Ni(NO)/NiAl(100) (Al-terminated)
functional: rev-vdW-DF2
remark: some starts fell apart, so it may be short-lived
nearest-neighbour Ni_ads–Al_surf distance: 2.36 angstrom
nearest-neighbor distance from adsorbate Ni to surface Ni: 2.66 angstrom
Ni–N bond length in the adsorbate: 1.66 angstrom
N–O bond length in the adsorbate: 1.17 angstrom

Ni(CH3C(O)CHC(CH2)O) adsorbed on Al-terminated Ni2Al3(10-11)
functional: rev-vdW-DF2
nearest-neighbour Ni_ads–Al_surf distance: 2.29 angstrom
nearest-neighbour C_ads–Al_surf distance: 2.06 angstrom
nearest-neighbour O_ads–Al_surf distance: 1.81 angstrom
maximum C–C bond distance in the adsorbate: 1.52 angstrom
Ni–O bond length in the adsorbate: 1.94 angstrom
longest C–O bond in the adsorbed species: 1.50 angstrom